First-principles data

PdRuP (space group F-43m, cubic) by PBEsol -> K0 236 GPa
AlNiMnW (space group F-43m, cubic) by rMS-RPBEl -> average volume per atom 12.6 Å³/atom
AgKSbCl6 (space group C2, monoclinic) by WC (remark: doubtful: the average over energy may be far from the value at the Fermi level itself, and can even change the other way) -> DOS within ~0.2 eV of EF 0.611 states/eV per atom
AlIn3N4 (space group Pm, monoclinic) by CHGNet 0.3.0 (machine-learned potential) (remark: without LO-TO splitting) -> highest phonon wavenumber at q = 0 (without LO–TO splitting) 602 cm-1
Ga2Tl2Se3Te (space group R3m, rhombohedral), +0.8% isotropic strain within the (0001) plane by rVV10 (remark: without LO-TO splitting) -> highest phonon wavenumber at q = 0 (without LO–TO splitting) 256 cm-1
Ti3HfN4 (space group Pm-3m, cubic) by PBEsol+DMFT -> largest long-lived d-shell local moment in the paramagnetic state 0.126 μB, maximum equal-time d-shell moment 1.442 μB, mass enhancement m*/m 1.205
Sn2ZrTiSb2 (space group P4mm, tetragonal) by PET-MAD-S 1.6 (machine-learned potential) -> average volume per atom 23.0 Å³/atom
GaAlZn2Ag2Te6 (space group P1, triclinic), P = 1.5 GPa by HSE06 -> lowest zone-center optical phonon frequency (negative if imaginary) 32.95 cm-1
Hg4PbSe4Te (space group I-4m2, tetragonal) by HSE06 -> calculated smallest valence-to-conduction band gap at the same k-point 0.539 eV
WLiRbO4 (space group I-4, tetragonal) by PBEsol -> static relative permittivity 5.7
Au2MgF8 (space group C2/m, monoclinic), -1.5% isotropic strain within the (001) plane by PBE0 -> calculated band gap 4.49 eV
TaReS3Te (space group P3m1) by HSE06+D3(BJ) -> enthalpy of formation -0.60 eV atom⁻¹